Computed values

## low-density amorphous InGaZnO4 (5.24 g/cm³), O atom (neighbours Zn at 1.96 Å (which has 4 O), In at 2.09 Å (4 O), In at 2.15 Å (5 O), Zn at 2.26 Å (4 O); 3.34 Å from the defect) at an O vacancy holding two H (charge 0; as two H on metals; the missing O was bonded to 1 In, 1 Ga and 1 Zn; nearest metals Ga at 1.7 Å, Zn at 2.0 Å, In at 2.6 Å, Zn at 3.0 Å and In at 3.6 Å)
r2SCAN results
remark: not checked against measurements; a learned potential made the glass; includes a lasting rearrangement of the glass; with the core hole its sign may differ
initial-state O 1s core-level shift (CLS) from the mean O binding energy in the defect-free film: 0.51 eV
initial-state ΔBE(O 1s) vs. the same atom without the defect: 0.64 eV

## free-standing TiO2 in the rutile structure (P42/mnm, (110) slab, thickness = 6 cation layers), 2×1 cell, bare, doped with 1 Zn for Ti and 1 O vacancy per 38 Å² cell, dopants in the middle layers
LDA on r2SCAN+rVV10 geometries results
remark: not checked against measurements
solution energy (taking up wurtzite ZnO and giving off rutile TiO2): 1.507 eV per Zn
absolute difference in vacuum-level step between the doped and undoped films: 0.29 eV

## cubic Ta (tantalum) [No. 229], vanadium replacing tantalum at the pure edge (1/2)⟨111⟩ dislocation, Burgers vector 1/2⟨111⟩, line along ⟨112⟩, glide plane (110), one defect per 8.0 Å of line
RPBE on PBEsol geometries results
remark: the same calculation in r2SCAN missed its lab check
defect–dislocation interaction energy, with attraction counted as positive: 0.47 eV

## (101) surface of α-cristobalite SiO2 with 4.9 Q³ silanols per nm², reaction O-Zr(NEtMe)3* → O-ZrH(NEtMe)2* + MeN=CHMe (β-hydride elimination; following O-H* + Zr(NEtMe)4 → O-Zr(NEtMe)3* + HNEtMe; the grafted Zr is bonded to one O and one OH of the surface), 1.63 nm² cell
r2SCAN+rVV10 results
ZPE correction to the forward activation energy: -0.13 eV
ΔZPE (reactants → separated products): -0.20 eV

## solid Re(C10H8N)(CO)3 (C10H8N has SMILES C1=C[N-]C(=C2C=CC=C2)C=C1), molecular crystal, space group P21/c, 4 formula units per primitive cell
rev-vdW-DF2 results
remark: this method missed its lab check on differences between like compounds
zero-point energy difference (gas − solid): -4.3 kJ/mol

## cubic In3AlAs4 [No. 215], Mn interstitial, an ordered alloy, in the growth that favours it most, with chemical potentials relative to the elements of -0.33 eV for Mn
r2SCAN+rVV10 with HSE06 band edges results
remark: a lower state may be missing; not checked against measurements
defect formation energy at the valence band maximum (q = +2): -0.27 eV
ΔH_f (E_F = E_VBM + E_g/2): 0.76 eV

## NH2/NH-terminated a-Si3N4 (4.3 NH2 nm⁻², 4.3 NH nm⁻²), etch step (*N)2(*NH)Si(NH2) + HF(g) + NH3(g) → (*N)2SiF(NH2)···*NH2 + NH3(g) (HF adding across the Si-N back bond (to *NH), with NH3 as the proton's relay), at the Si that starts bonded to N at 1.71, N at 1.71, N at 1.81 and N at 1.85 Å, 1.16 nm² cell
transition-state theory on HSE06-D3(BJ)//r2SCAN+rVV10 results
remark: r2SCAN+rVV10 missed its lab check on barriers; a higher saddle may lie on the way; a lower path may exist; its edge-sharing tetrahedra may be unusually reactive; one patch of a glass that a learned potential made; one site of one small amorphous model; other bonds change too; the saddle covers only a later part of the step; the surface is metastable, as it has a lower form
log base 10 of the per-second reaction rate constant of the adsorbed species at 25 °C: -4.4
log base 10 of the per-second reaction rate constant of the adsorbed species at 250 °C: 2.8
log base 10 of the per-second reaction rate constant of the adsorbed species at 600 °C: 6.6

## the reactant complex of the gas-phase ligand exchange MoO2I2 + Al(N(CH3)2)3 → MoO2(N(CH3)2)I + Al(N(CH3)2)2I, singlet
r2SCAN-D4//ωB97X-D3(BJ) results
remark: not checked against measurements
enthalpy at 298 K with respect to the infinitely separated reactants: -120.8 kJ/mol

## TaC [Fm-3m], In migration by the vacancy mechanism, on C's site, paired with a vacancy of C
optB86b-vdW on r2SCAN geometries results
remark: not checked against measurements; activation energies built on it missed their lab check
activation energy for migration in three dimensions: 3.14 eV
highest saddle-point energy for solute jumps, relative to the most stable solute–vacancy pair: 2.96 eV

## SiHCl2 adsorbed on an IrSi(011) slab (axes b < a < c), Si-terminated and precovered with 8.9 Cl per nm², 1.57 nm² cell
RPBE//rev-vdW-DF2 results
remark: the same calculation in rev-vdW-DF2 missed its lab check on clean surfaces; the layer rearranges into a higher form than its reference, and a lower one may exist; an adsorbed state may be short-lived
formation energy E_f with respect to gaseous HCl, SiH4 and H2: -0.12 eV
change in adsorbate binding energy from the clean surface (positive = weakened, negative = strengthened): 2.17 eV

## F on O's site in amorphous In-Ga-Zn oxide (In:Ga:Zn = 3:2:1), mean over sites
HISS results
remark: a learned potential made the glass; not checked against measurements; some of the neutral vacancies are shallow in r2SCAN, and may ionise in a larger cell
Fermi level, counted upwards from the conduction band minimum, at which the ion takes two electrons and parts into a neutral O vacancy and a distant ion (charge +1): 0.44 eV

## clean Ti(0001), ordered monolayer of the carboxylic acid C9H18O2 (R-COOH → RCOO* + ½ H2, R = octyl), 5.39 molecules per nm², 2 per cell
r2SCAN+rVV10 on rev-vdW-DF2 geometries results
remark: not checked against measurements; r2SCAN+rVV10's magnetism here may be an artefact
work function Φ of the uncoated substrate: 4.62 eV